With DFT-PBE, we obtain for Al2AsSb(11-20) (R3m, No. 160) (slab thickness = 8.4 Å) a calculated Eg of 0.85 eV. Calculations on a substitutional zirconium impurity at the scandium site in ScAlN2 (R-3m, No. 166) (+2% (0001) biaxial strain ({111} of the parent cubic lattice), 1 out of 8 replaced) with DFT (LDA) yield a substitution energy of 0.24 eV. With r2SCAN+D3(BJ), we obtain for a substitutional antimony impurity at the germanium site in GeSi3O8 (Immm, No. 71) (site fraction 1/4) a calculated widest gap in the density of states around EF of 2.655 eV and a calculated electronic gap between occupied and empty levels of 0.049 eV. Calculations on a 2D sheet of ZrSnS2Se2 (Pm, No. 6) (number of layers: 2) with DFT-HSE06 (remark: doubtful) yield an ionization potential of 6.43 eV.